Computed values

amorphous Ga-Zn oxide (Ga:Zn = 1:1), Zn atom (bonded to 5 O; 3.83 Å from the defect) at an O vacancy holding one H (charge +1; as H on metal; the missing O was bonded to 2 Ga and 1 Zn; nearest metals Ga at 1.8 Å, Zn at 2.1 Å, Ga at 2.8 Å, Zn at 2.9 Å and Ga at 3.2 Å) | HSE06 on r²SCAN geometries (remark: such values missed their lab check; a learned potential made the glass; the sign means little, as η is near 1) | C_Q (e²qQ/h) of ⁶⁷Zn -19.8 MHz
amorphous In-Zn oxide (In:Zn = 1:2), Zn atom (bonded to 4 O at 1.93 to 2.03 Å), defect-free, quenched sample 7 | r²SCAN with semicore states (remark: such values missed their lab check; a learned potential made the glass; the sign means little, as η is near 1) | C_Q (e²qQ/h) of ⁶⁷Zn -17.3 MHz
amorphous Ga-Zn-O with Ga:Zn = 1:5, Zn atom (bonded to 4 O; 3.95 Å from the defect) at an O vacancy (charge +2; the missing O was bonded to 1 Ga and 2 Zn; nearest metals Zn at 2.2 Å, Zn at 2.3 Å, Ga at 2.7 Å, Ga at 3.1 Å and Zn at 3.3 Å) | LAK on r²SCAN geometries (remark: such values missed their lab check; a learned potential made the glass; includes a lasting rearrangement of the glass) | C_Q (e²qQ/h) of ⁶⁷Zn -26.4 MHz
amorphous Ga-Zn-O with Ga:Zn = 1:2, Zn atom (bonded to 4 O; 3.96 Å from the defect) at an O vacancy (charge +2; the missing O was bonded to 1 Ga and 3 Zn; nearest metals Zn at 2.5 Å, Zn at 2.7 Å, Zn at 2.8 Å, Zn at 2.9 Å and Ga at 3.0 Å) | LAK on r²SCAN geometries (remark: such values missed their lab check; a learned potential made the glass; includes a lasting rearrangement of the glass) | C_Q (e²qQ/h) of ⁶⁷Zn -18.5 MHz
amorphous In-Zn oxide (In:Zn = 1:3), Zn atom (with a share of the trapped electrons; neighbours O at 1.98, 1.98 and 2.00 Å; nearest metal In at 2.82 Å; 3.89 Å from the defect) at interstitial H (charge -1; as a hydroxyl; nearest metals Zn at 2.4 Å, Zn at 2.7 Å, Zn at 2.7 Å, In at 2.8 Å and In at 2.9 Å) | LAK on r²SCAN geometries (remark: such values missed their lab check; a learned potential made the glass; it may ionize in a larger cell; metals trap two of the electrons, and in HSE06 such forms are almost never as stable as charge +1; includes a lasting rearrangement of the glass) | C_Q (e²qQ/h) of ⁶⁷Zn 19.2 MHz | electric-field-gradient (EFG) asymmetry η 0.70